Calculated properties

* trigonal HfMo₂O₈ (space group P3̄1c), technetium incorporated on the molybdenum sublattice: the study of a defect in HSE06 (with r²SCAN+rVV10's lattice and size correction) defect acceptor ionization energy EA − EV calculated with HSE06 4.15 eV, distance of the deepest charge transition level from the closer band edge, calculated with HSE06 1.71 eV, EC − ED of the dopant (HSE06) 1.71 eV
* Ag₃S₂O₇ (space group P1̄), nitrogen incorporated on the oxygen sublattice: the study of a defect in HSE06 (with r²SCAN's lattice and size correction) defect acceptor ionization energy EA − EV calculated with HSE06 0.96 eV, distance of the deepest charge transition level from the closer band edge, calculated with HSE06 0.96 eV